Simulation summary

HSE06 hybrid DFT gives Hg$_2$MgO$_3$ [Cmc2$_1$, orthorhombic] a theoretical smallest direct gap of 0.868 eV. HLE16 gives K2CdZnF6 [Fm-3m] (on the lattice of Rb2CdZnF6) a theoretical smallest direct gap of 6.277 eV. DFT (PBEsol) gives Sc$_2$S$_2$Te [P$\bar{3}$m1, trigonal] a theoretical smallest direct gap of 1.037 eV. HSE06 hybrid DFT gives gahnite (zinc aluminate) (+1.5% shear strain between [001] and [110]) a theoretical smallest direct gap of 5.887 eV, a hole mass (harmonic mean over directions) of 0.977 m_e, an energy relative to the unstrained cell of 0.995 meV/atom and a shear stress of 2.256 GPa. GLLB-SC predicts that LiZnCdGaSe4 [I-4] (+0.75% biaxial strain in the (110) plane) has a theoretical smallest direct gap of 2.632 eV. mBEEF predicts that beta-beryllium oxide (+3% biaxial strain in the (100) plane, other dimensions held) has a theoretical smallest direct gap of 7.862 eV. When unstrained BeO (wurtzite, P63mc) is measured, the band gap is 10.59 eV. B3PW91 predicts that La2GeCl2 [R-3m] (+2.4% biaxial strain in the (0001) plane) has a theoretical smallest direct gap of 1.596 eV. HLE17 gives C$_2$H$_6$Hg [P2$_1$/c, monoclinic] (+1.12% shear strain between [001] and [010]) a theoretical smallest direct gap of 5.186 eV. HSE06 hybrid DFT predicts that CdInAsTe [R3m, rhombohedral] has a theoretical smallest direct gap of 0.379 eV and a hole mass (harmonic mean over directions) of 0.092 m_e. r²SCANh predicts that C$_{18}$H$_{14}$O$_2$Se$_2$ [P$\bar{1}$, triclinic] has a theoretical smallest direct gap of 1.776 eV. HSE06 hybrid DFT predicts that AlHf2NbO8 [I-4m2] (-1.6% biaxial strain in the (001) plane) has a theoretical smallest direct gap of 4.074 eV, a median energy of the optical transitions of 10.38 eV, an energy relative to the unstrained cell of 8.058 meV/atom and a mean in-plane stress, positive in tension of -6.545 GPa. HSE06 hybrid DFT predicts that Cs$_2$SnPbSe$_6$ [P1, triclinic] (+1% biaxial strain in the (001) plane) (remark: doubtful: it relaxed to a cell whose proportions differ from the given one's by over 8%) has a theoretical smallest direct gap of 1.500 eV, a hole mass (harmonic mean over directions) of 1.983 m_e, an energy relative to the unstrained cell of 0.483 meV/atom and a mean in-plane stress, positive in tension of 0.215 GPa.